Computed values

At the r2SCAN+rVV10 level, a 6-atom Fe cluster on hydroxylated monoclinic HfO2(-111), with 2.3 terminal OH and 2.3 bridging OH per nm² (not reacted with the substrate) (remark: this method missed its lab check; rests on an intact structure that is metastable against reacting with the surface; the flat form isn't level) shows an energy of the heaped or upright form less the flat-lying form of -1.41 eV.
According to r2SCAN molecular dynamics, the recoil ejection of RuH from the surface of Ru(0001), with a full layer of H in fcc hollows (RuH kicked as a unit along the outward surface normal, shared ligands included, 9 Ru-Ru, 2 Ru-H and 2 H-Ru surface bonds, Ru 1.04 Å below the topmost atom, 1.01 nm² supercell, T = 0 K, one 8.631 eV recoil trajectory, fragment taken as the kicked atoms with whatever ligands clung to them, less any lost) has a magnetic moment within the departing fragment's atomic spheres (at 13.99 fs) of 0.00 μB, a magnetic moment within the departing fragment's atomic spheres (at 27.19 fs) of 1.86 μB, a magnetic moment within the departing fragment's atomic spheres (at 42.59 fs) of 2.25 μB, a magnetic moment within the departing fragment's atomic spheres (at 59.77 fs) of 2.25 μB, a magnetic moment within the departing fragment's atomic spheres (at 79.57 fs) of 2.39 μB and a magnetic moment within the departing fragment's atomic spheres (at 105.97 fs) of 2.83 μB.
According to HSE06 on r2SCAN geometries, interstitial O at the Si core of the Lomer edge dislocation in silicon carbide [F-43m] (Burgers vector 1/2⟨110⟩, line along ⟨110⟩, glide plane (001), core structure: 5/7 ring, one defect per 12.3 Å of line) (remark: the same calculation in r2SCAN missed its lab check in Si; the crystal between the cell's cores is strongly sheared) has a binding energy to the dislocation (positive if they attract, Fermi level 0.34 eV above the valence band) of 4.41 eV and a binding energy to the dislocation (positive if they attract, Fermi level 2.18 eV above the valence band) of 4.41 eV.
According to harmonic transition-state theory on RPBE//rev-vdW-DF2, the decomposition of adsorbed SiCl4 to adsorbed SiCl3 and adsorbed Cl on silicon-terminated tetragonal MoSi2(112) with 16.9 extra silicon atoms preadsorbed per square nanometer (lateral cell area: 1.24 nm²) (remark: the surface itself rearranges; the layer rearranges into a lower form than its reference; the layer has a lower arrangement that the search missed; counts from the reactant's rearranged layer; DFT didn't follow the whole path; may be too fast, as any rise to the separated fragments isn't counted; the reactant is unbound in this method, so this means little) has a log10 of the forward rate constant in s⁻¹ (200 °C) of 9.2, a log10 of the forward rate constant in s⁻¹ (300 °C) of 9.7 and a log10 of the forward rate constant in s⁻¹ (400 °C) of 10.1.
At the LAK with a full core hole on r2SCAN geometries level, an O atom (neighbours Ga at 1.81 Å (which has 4 O), Ga at 1.82 Å (4 O)) in amorphous In-Ga oxide (In:Ga = 1:5) (defect-free, quenched sample 8, 1 eV broadening, energy scale calibrated to ZnO's measured peak) (remark: not checked against measurements; a learned potential made the glass) shows a peak cross-section of the O K-edge absorption (1st of 5 peaks) of 0.96 Mb, a peak cross-section of the O K-edge absorption (2nd of 5 peaks) of 0.74 Mb, a peak cross-section of the O K-edge absorption (3rd of 5 peaks) of 0.61 Mb, a peak cross-section of the O K-edge absorption (4th of 5 peaks) of 0.53 Mb and a peak cross-section of the O K-edge absorption (5th of 5 peaks) of 0.50 Mb.
According to binary-encounter-Bethe (BEB) theory on Hartree-Fock orbitals with an ωB97M-V threshold, gaseous Si(O)Me2 (name: dimethyloxosilicon) (remark: this method missed its lab check) has a peak total electron-impact ionization cross section of 9.99 Å².
At the PBEsol level, wurtzite ZnS with 25% Ca on the cation sublattice (stress-free, single Zn36Ca12S48 special quasirandom structure, lowest-barrier path found without constraints for polarization reversal in 48 formula units) (remark: not checked against measurements) shows a switching barrier of 55.7 meV per formula unit.
According to LAK on r2SCAN geometries, an In atom (bonded to 6 O; 3.71 Å from the defect) at an O vacancy (charge +2; the missing O was bonded to 3 In; nearest metals In at 1.9 Å, In at 2.1 Å, In at 3.0 Å, In at 3.6 Å and In at 3.7 Å) in In-Zn-O in the amorphous phase (In:Zn at. ratio 5:1) (remark: such values missed their lab check, which had only other elements; a learned potential made the glass; includes a lasting rearrangement of the glass) has a quadrupole coupling C_Q of ¹¹⁵In of 256 MHz.
According to LDA, an NbOI2-type monolayer of TaOFCl (Cl and F on alternate bridges, with the metals paired across Cl) (relaxed from a polar start) (remark: the same calculation in r2SCAN+rVV10 missed its lab check; it has no polar well) has a polar displacement of the metals along the metal-oxygen chain axis of 0.000 Å.
At the r2SCAN level, an O atom (bonded to 2 Ga and 1 Zn; 3.39 Å from the defect) at an O vacancy (charge 0; the missing O was bonded to 1 In, 2 Ga and 1 Zn; nearest metals Ga at 1.5 Å, Zn at 1.7 Å, Ga at 2.3 Å, In at 2.3 Å and Ga at 3.5 Å) in amorphous In-Ga-Zn oxide (In:Ga:Zn = 1:4:1) (remark: such values missed their lab check; a learned potential made the glass) shows a quadrupole coupling C_Q of ¹⁷O of 3.97 MHz and a field-gradient asymmetry η of 0.78.
According to r2SCAN on r2SCAN+rVV10 geometries, a vacant O site at the 180° domain wall lying in the (100) plane of the polar o-phase (Pca2₁) of ZrO2 (tetragonal component reversed, polar layers kept in register, charge 0, site (0.25, 0.25, 0.25) in fractional coordinates of the non-polar parent cell, O site coordination 4, 51 Å² of wall for each defect, switching path with O crossing the cation plane) (remark: not checked against measurements) has a barrier for the wall to step through the defect (easier direction) of 0.052 eV, a barrier for the wall to step through the defect (harder direction) of 0.169 eV, a highest overall climb for the wall to pass the defect (easier direction) of 0.184 eV, a highest overall climb for the wall to pass the defect (harder direction) of 0.189 eV and a barrier for the same area of wall without the defect of 0.071 eV.
At the r2SCAN level, an O atom (bonded to 1 In, 2 Ga and 1 Zn; 3.21 Å from the defect) at an O vacancy (charge 0; the missing O was bonded to 1 In and 2 Zn; nearest metals Zn at 1.6 Å, Zn at 1.6 Å, In at 2.1 Å, Zn at 2.8 Å and In at 3.0 Å) in amorphous In-Ga-Zn oxide (In:Ga:Zn = 1:1:2) (remark: not checked against measurements; a learned potential made the glass; with the core hole its sign may differ) shows an initial-state O 1s binding-energy shift (relative to its element's mean in the defect-free film) of 0.02 eV and an initial-state O 1s binding-energy shift (relative to the same atom without the defect) of -0.12 eV.
At the ωB97M-V/SMD//B3LYP-D4 level, the second saddle point along the reaction path for Si–O bond rupture by H3PO4 in water-solvated Si(OSiH3)F2-OSiH3 (cluster model for SiO2) (no further explicit waters, etchant at 1 mol/L, associative path; at this point: Si-O breaks and H transfer) shows a Si-O Wiberg bond order (bond to the leaving group) of 0.46, an intrinsic atomic orbital charge on the central Si of 1.99 e and an intrinsic atomic orbital charge on the leaving O of -0.94 e.
According to harmonic transition-state theory on RPBE//rev-vdW-DF2, CH3CH2I* → CH3CHI* + H* on Ir(111) at a MeCp precoverage of 1.9 nm⁻² (lateral cell area: 1.61 nm²) (remark: the barrier may be too high, as the path starts above the reactants' lowest state; any barrier to entering the layer is left out) has a log10 of the reaction probability per collision from the gas (300 °C, if the layer doesn't block it) of -17.9.
According to r2SCAN-D4//ωB97X-D3(BJ), the gas-phase abstraction V(N(CH3)2)4 + H → V(CH3NCH2)(N(CH3)2)3 + H2 (remark: the same calculation in ωB97M-V missed its lab check on transition metals' reaction enthalpies; a ground state's spin is unsure) has a reaction enthalpy at 298 K of -67.0 kJ/mol.
At the harmonic transition-state theory on optB88-vdW//rev-vdW-DF2 level, HF_ads → F_ads + H_ads on Ni2Al3(10-11), Al-terminated (remark: the same calculation in rev-vdW-DF2 missed its lab check on barriers) shows a log10 of the forward rate constant in s⁻¹ (200 °C) of 12.4, a log10 of the forward rate constant in s⁻¹ (300 °C) of 12.4, a log10 of the forward rate constant in s⁻¹ (400 °C) of 12.4, a log10 of the backward rate constant in s⁻¹ (300 °C, per site at unit coverages) of -7.5 and a log10 of the reaction probability per collision from the gas (300 °C) of 0.0.
At the r2SCAN+rVV10 level, the reaction O-H* + SiF4 → O-SiF3* + HF (first ligand exchange) on α-cristobalite SiO2(101) with a single-silanol density of 4.9 nm⁻² (lateral cell size 1.63 nm²) shows a highest occupied level of the slab (before the step, relative to vacuum) of -8.31 eV, a lowest unoccupied level of the slab (before the step, relative to vacuum) of -1.59 eV and a change in the cell's outward dipole (at the transition state, from the surface before the step) of -0.59 e Å.
At the r2SCAN level, Mg_Zr in a-Ru50Zr50 (arithmetic mean over sites) (remark: this method missed its lab check; a learned potential made the glass; only 1 site gave a value; sites were chosen for an easy hop of the host's atom) shows an activation energy of the vacancy hop relative to Zr's own (barrier difference less binding) of -0.14 eV.
At the PBE0-D3(BJ)//ωB97X-D3(BJ) level, gaseous Mo(CH3O)Br3 (remark: the singlet is spin-contaminated, so the true gap may be twice this) shows an energy of the singlet relative to the triplet of 33.6 kJ/mol.
At the binary-encounter-Bethe (BEB) theory on G0W0 levels//ωB97X-D3(BJ) level, gaseous PO2H (name: hydridodioxophosphorus) (remark: not checked against measurements) shows a total electron-impact ionization cross section at 15 eV of 0.280 Å², a total electron-impact ionization cross section at 20 eV of 1.42 Å², a total electron-impact ionization cross section at 30 eV of 3.38 Å², a total electron-impact ionization cross section at 50 eV of 5.27 Å², a total electron-impact ionization cross section at 70 eV of 5.89 Å² and a total electron-impact ionization cross section at 100 eV of 5.99 Å².
According to rev-vdW-DF2//r2SCAN+rVV10, MgCp2 adsorbed on fluorinated rutile SnO2(110), with 4.7 terminal F and 4.7 bridging F per nm² (coverage 0.78 per nm², reacted: its Mg on 2 F and 1 O, rearranged, and in the adsorbate 6 Mg-C bonds opened and 1 C-C bond formed) (remark: not checked against measurements; electrons probably enter the slab's conduction band, so it's sensitive to the cell and method; depends on the slab's thickness; other products may be lower) has a reactive adsorption energy from the gas (negative if exothermic) of -3.58 eV.
According to HSE06, an N vacancy near the interface of SiO2 on the polar faces of Al0.25Ga0.75N (3.2 Å into the Al0.25Ga0.75N from interface 2, the N face, (000-1), of Al0.25Ga0.75N against SiO2, at a site bonded to 2 Al + 2 Ga) (remark: one site in one model; includes a wider rearrangement of the stack; not converged with the cell's size; this method missed its lab check; includes rebonding) has a vertical level above valence band of Al0.25Ga0.75N (charge +2 to +1) of 2.33 eV, a relaxation energy after the vertical transition (charge +2 to +1) of 0.99 eV, a vertical level above valence band of Al0.25Ga0.75N (charge +1 to +2) of 0.37 eV, a relaxation energy after the vertical transition (charge +1 to +2) of 0.97 eV and a mass-weighted displacement ΔQ between the charge states (+2/+1) of 3.2 amu^½ Å.
At the ωB97X-D3(BJ) level, the gas-phase abstraction Cu(acac)2 + NH2 → Cu(CH3C(O)CHC(CH2)O)(acac) + NH3 (acac: acetylacetonate) shows a C-H distance (reacting bond in the first reactant) of 1.10 Å, a C-H Mayer bond order (reacting bond in the first reactant) of 0.95, a Hirshfeld charge on the Cu in the first reactant of 0.65 e and a Hirshfeld charge on the C at the reaction site in the first reactant of -0.11 e.
According to PBEsol on rescaled r2SCAN geometries, F trapped at a vacancy of C in TiC [Fm-3m] (F next to 6 Ti) (remark: not checked against measurements) has a binding energy of interstitial F to the vacancy (positive if they attract, without zero-point energy) of 3.28 eV and a binding energy of interstitial F to the vacancy (positive if they attract, with zero-point energy from r2SCAN) of 3.29 eV.